Hf0.5Zr0.5O2 (polar orthorhombic, No. 29) doped with Ga and Ta on 3.12% and 3.12% of the cation sites respectively, stress-free, one quasi-random Hf15Zr15GaTaO64 cell, uniform polarization reversal through the tetragonal structure by r2SCAN+rVV10 (remark: this method missed its lab check; real films switch at far lower fields) → intrinsic coercive field from the path's steepest slope (forward) 11.6 MV/cm, intrinsic coercive field from the path's steepest slope (backward) 11.9 MV/cm
CCN* → C2* + N* step on the Si-terminated RhSi(011) slab (MnP prototype, axes b < a < c) by harmonic transition-state theory on r2SCAN+rVV10//rev-vdW-DF2 (remark: the same calculation in rev-vdW-DF2 missed its lab check on barriers) → log10 of the forward rate constant in s⁻¹ (200 °C) -14.3, log10 of the forward rate constant in s⁻¹ (300 °C) -9.6, log10 of the forward rate constant in s⁻¹ (400 °C) -6.2, log10 of the backward rate constant in s⁻¹ (300 °C, per site at unit coverages) 0.9
InGaZnO4 (amorphous, low density, 5.24 g/cm³), O atom (bonded to 1 In and 2 Ga; 2.79 Å from the defect) at interstitial H (charge -1; as H on metal; nearest metals Ga at 1.5 Å, Ga at 2.8 Å, Zn at 3.0 Å, Ga at 3.1 Å and Zn at 3.7 Å) by HSE06 on r2SCAN geometries (remark: such values missed their lab check; a learned potential made the glass; usually not the lowest form at this charge; the sign means little, as η is near 1) → quadrupole coupling C_Q of ¹⁷O 5.02 MHz
SiO2(101) surface in the α-cristobalite phase with a silanol number of 4.9 OH/nm² (single silanols), etch step (*CH2)(*O)2SiF + HF(g) + HF(g) → (*CH2)(*O)SiF2 + *OH + HF(g) (HF breaking the Si-O back bond, with a second HF as the proton's relay; CH2 in place of one of the site's O neighbours), 1.63 nm² cell by r2SCAN+rVV10 → zero-point correction to the activation barrier (from the adsorbed state) -0.04 eV, zero-point correction to the transition-state energy (relative to the separated reactants) 0.12 eV, zero-point correction to the co-adsorption energy of both molecules before reaction 0.16 eV, zero-point correction to the reaction energy (from the separated reactants to the separated products) 0.10 eV
bare TiN(100), reaction HfCl4 → HfCl3* + Cl* at a full inhibitor layer of trimethoxy(propyl)silane (bound by Si(nPr)(OMe)3 → SiC5H13O2* + CH3O*; 1.7 per nm²), 1.78 nm² cell, gas at 10 Pa by transition-state theory on rev-vdW-DF2//r2SCAN+rVV10 (remark: not checked against measurements; from a constrained structure, not a true saddle; with estimated vibrations) → log10 of the reverse rate constant in s⁻¹ (250 °C) 3.6, log10 of the reaction probability per collision (250 °C) 0.0
surface decomposition of CH3I* to CH3* + I* on the Si termination of CoSi2(111) by rev-vdW-DF2 → C-I distance in the transition state (breaking bond) 2.76 Å, magnitude of the transition state's imaginary frequency (rigid slab) 281 cm-1, net Bader charge on the adsorbate in the transition state -0.16 e, zero-point correction to the forward barrier -0.07 eV
gas-phase dissociative ionization e⁻ + Si(NEt2)2 → Si(NEt2)⁺ + NEt2 + 2 e⁻ by r2SCAN-D4//ωB97X-D3(BJ) (remark: not checked against measurements) → thermochemical threshold energy at 0 K 9.36 eV
amorphous Ga-Zn oxide (Ga:Zn = 1:1), O atom (bonded to 2 Ga and 1 Zn; 2.71 Å from the defect) at an O vacancy holding one H (charge +1; as H on metal; the missing O was bonded to 2 Ga and 2 Zn; nearest metals Zn at 1.6 Å, Zn at 1.9 Å, Ga at 3.1 Å, Zn at 3.1 Å and Ga at 3.2 Å) by HSE06 on r2SCAN geometries (remark: such values missed their lab check; a learned potential made the glass; includes a lasting rearrangement of the glass) → quadrupole coupling C_Q of ¹⁷O 5.73 MHz
Cl-on-Se substitutional defect in suspended monolayer 2H-WSe2 subjected to 4% equibiaxial tension by rev-vdW-DF2 (remark: depends on the cell's size; a lower bound, as the guest's own compounds aren't counted; not checked against measurements) → formation energy when neutral (W-rich, with Cl from Cl2 gas) 0.19 eV, formation energy when neutral (Se-rich, with Cl from Cl2 gas) 0.87 eV
an isolated pair of neutral Cd and Bi atoms, lowest electronic state found, relative to the separate atoms by scalar-relativistic MP2 (remark: not checked against measurements; lacks spin-orbit coupling, which matters here) → interaction energy (2 Å apart) 4.858 eV, interaction energy (2.2 Å apart) 2.112 eV, interaction energy (2.4 Å apart) 1.057 eV, interaction energy (2.6 Å apart) 0.386 eV, interaction energy (2.8 Å apart) 0.117 eV
bare, unpassivated (-111) surface of the monoclinic polymorph of HfO2, C atom (bonded to 3 H and N; C-N 1.48 Å) of intact adsorbed SiMe3(NMe2), coverage 0.76 per nm² by HSE06 ΔSCF on r2SCAN+rVV10 geometries (remark: not checked against measurements) → core-level C 1s binding-energy shift (relative to C bonded to 3 H and N in gaseous SiMe3(NMe2)) -0.11 eV
bare Ir(111), N atom (bonded to 2 C and Hf; one of 2 alike) of intact adsorbed Hf(NMe2)4, coverage 0.98 per nm² by PBEsol ΔSCF on r2SCAN+rVV10 geometries (remark: not checked against measurements) → core-level N 1s binding-energy shift (relative to N bonded to 2 C and Hf in gaseous Hf(NMe2)4, after adding the adsorbate-free surface's work function) 0.10 eV
reaction [Y(NH3)(H2O)7]³⁺ ⇌ [Y(NH3)(OH)(H2O)6]²⁺ + H⁺ in aqueous solution by r2SCAN-D4/SMD//B3LYP-D4 with no outer waters and a literature proton hydration energy (remark: the same calculation in ωB97M-V/SMD missed its lab check; the method's mean absolute error on like measurements is 4.0 log units) → pKa at 25 °C 8.3
β-Si3N4, H_i–B_Si complex, net spin 1 μB at charge -1 and 0 μB at charge -2, in a metastable form at charge -1 by r²SCAN (remark: it has rearranged away from the named sites; one charge is never the lowest (negative U); the pair isn't bound at some charges) → mass-weighted displacement ΔQ between the charge states (-1/-2) 0.97 amu^½ Å, largest displacement of an atom between the charge states (-1/-2) 0.10 Å
O diffusion along the Σ9 (114)[1-10] symmetric tilt grain boundary in bcc Mo by RPBE (remark: the same calculation in r2SCAN missed its lab check; the saddle lies below the minimum in this method, so it's no true barrier) → activation energy in the easiest direction minus the bulk's 0.90 eV, activation energy in the easiest direction minus the bulk's, plus the segregation energy -1.40 eV
AlSb [F-43m], As on Al's site by r2SCAN+rVV10 with HSE06 band edges → lowest stable charge 0.00 e
Sc-doped layered hexagonal GaN (16.7% of cation sites, layers held flat), stress-free, one quasi-random Ga40Sc8N48 cell by LDA (remark: not checked against measurements) → energy relative to the wurtzite phase 323.5 meV per formula unit
an O vacancy in a stack of amorphous SiO2 between W(110) electrodes with 1.8 more O per nm², 1.7 Å from the electrode's outer plane at interface 2, at a site bonded to 1 Si + 2 W, 8.8×10¹³ per cm² by LAK (remark: one site in one model; includes a wider rearrangement of the stack; only its sign was checked against measurements) → shift of the electron barrier (positive if the effective work function rises) 0.09 eV
splitting of chemisorbed CHCHCHCH into adsorbed CHCHCHC and a hydrogen adatom on Si-terminated MoSi2(112) with the tetragonal structure by harmonic transition-state theory on RPBE//rev-vdW-DF2 → log10 of the forward rate constant in s⁻¹ (200 °C) 6.0, log10 of the forward rate constant in s⁻¹ (300 °C) 7.3, log10 of the forward rate constant in s⁻¹ (400 °C) 8.2, log10 of the backward rate constant in s⁻¹ (300 °C, per site at unit coverages) 4.1
amorphous In-Ga-Zn oxide (In:Ga:Zn = 10:1:1), O atom (bonded to 3 In and 1 Zn at 1.99 to 2.23 Å), defect-free, quenched sample 4 by r²SCAN (remark: such values missed their lab check; a learned potential made the glass) → quadrupole coupling C_Q of ¹⁷O -2.81 MHz, field-gradient asymmetry η 0.74
amorphous Ga2O3 (a-Ga2O3), Ga atom (neighbours O at 1.80, 1.82, 1.83 and 1.87 Å; nearest metal Ga at 2.96 Å; 3.23 Å from the defect) at an O vacancy (charge +1; the missing O was bonded to 3 Ga; nearest metals Ga at 1.5 Å, Ga at 1.8 Å, Ga at 2.3 Å, Ga at 3.2 Å and Ga at 3.3 Å) by r²SCAN (remark: a learned potential made the glass; this form is never the stable one in HSE06) → net s spin on the atom (in its PAW sphere) -0.002 electrons, net p spin on the atom (in its PAW sphere) -0.003 electrons, net d spin on the atom (in its PAW sphere) 0.000 electrons
gas-phase dissociation Ta(tBu)Cl4⁻ → Ta(tBu)Cl3⁻ (rearranged) + Cl by ωB97M-V//ωB97X-D3(BJ) (remark: not checked against measurements) → dissociation energy at 0 K 4.49 eV
first transition state in the aqueous oxidation of the Si-Si bond of SiH2(OH)-SiH2BH3⁻ (a cluster model of boron-doped silicon) by H2O2, 3 further explicit waters, etchant at 1 mol/L, multistep oxidation; at this point: Si-O forms and 3 H transfers by ωB97M-V/SMD//B3LYP-D4 → Si-Si Wiberg bond order (bond to the leaving group) 0.95, intrinsic atomic orbital charge on the central Si 0.82 e, intrinsic atomic orbital charge on the leaving Si 0.28 e, Si-O Wiberg bond order (forming bond) 0.36
protonolysis reaction SiBr4(g) + CH3OH(g) → SiBr3OCH3(g) + HBr(g) by transition-state theory with Eckart tunneling on ωB97M-V//ωB97X-D3(BJ) (remark: this method missed its lab check on rates) → log10 of the reaction probability per collision (100 °C, high-pressure limit) -13.1, log10 of the reaction probability per collision (200 °C, high-pressure limit) -11.4, log10 of the reaction probability per collision (300 °C, high-pressure limit) -10.3, log10 of the reaction probability per collision (400 °C, high-pressure limit) -9.4